DFT results

According to r2SCAN+rVV10, against HSE06's band edges, a Sn atom occupying a Se lattice site in ordered CdTe0.25Se0.75 in Pmm2, no. 25 has a defect's donor level, below the conduction-band bottom of 0.55 eV, a defect's acceptor level, above the valence-band top of 1.03 eV, a defect's deepest level, from the nearer band edge of 0.55 eV, a peak of the defect's emission of 0.39 eV and a defect's classical barrier to capture of 0.11 eV.

At the DFT (r2SCAN) level, the (10-13) surface of D019 Ir3Mo shows a surface energy of 3.08 J/m2.

At the DFT (r2SCAN) level, Ti2Ge in P63/mmc, no. 194 shows a largest atomic moment of 0.41 μB, a magnetisation of 0.00 T, a size of the spin polarisation at Fermi level of 0.00 % and a lead of parallel spins over the best other order of -7 meV per magnetic atom.

At the hybrid DFT (HSE06) level, Ga16Sr8S31 in P1, no. 1 shows a calculated least direct gap of 2.80 eV and a calculated band gap with spin-orbit coupling of 2.80 eV.